First-principles data

tetragonal CuIn3Sb2Te2 in P-4m2 / WC (remark: doubtful: it includes the strain energy of another functional's geometry) / formation energy per atom: -0.1 eV/atom